Calculated properties

At the LAK on r2SCAN geometries level, an O atom (bonded to 1 In, 1 Ga and 2 Zn; 3.50 Å from the defect) at interstitial H (charge +1; as a hydroxyl; nearest metals Zn at 2.4 Å, Zn at 2.5 Å, In at 2.6 Å, Ga at 2.9 Å and In at 3.0 Å) in amorphous InGaZnO4 quenched at 3 K/ps (remark: such values missed their lab check; a learned potential made the glass; includes a lasting rearrangement of the glass) shows a ¹⁷O quadrupole coupling C_Q (eQV_zz/h) of 3.89 MHz.